First-principles data

1. trigonal BaPtBiO$_{6}$ (space group P312, trigonal), neutral O interstitial, 27-atom cell, from the pure elements: GGA-PBEsol defect formation energy 0.49 eV
2. hexagonal HfZrSbAs (space group P6$_{3}$mc, hexagonal), neutral Sb-on-As antisite defect, 32-atom cell, from the pure elements: BEEF-vdW (remark: doubtful: it includes the strain energy of another functional's geometry) defect formation energy 1.58 eV
3. hexagonal CaCuSb (space group P6$_{3}$/mmc, hexagonal), neutral Sb monovacancy, 24-atom cell, from the pure elements: GGA-PBEsol defect formation energy 3.41 eV
4. rhombohedral PtNi$_{2}$Sn$_{4}$ (space group R$\bar{3}$m, rhombohedral), neutral Pt-on-Sn antisite defect (10-fold site), 28-atom cell, from the pure elements: PET-MAD-S 1.6 (machine-learned potential) defect formation energy 0.14 eV